Calculated properties

Cd3Zn2STe4 in Cm by HSE06 => lowest optical phonon at the zone centre (negative if imaginary) 35.38 cm⁻¹
Sr3Al2As3P in C2, +2.4% uniaxial strain along [100] by HSE06 => lowest optical phonon at the zone centre (negative if imaginary) 57.82 cm⁻¹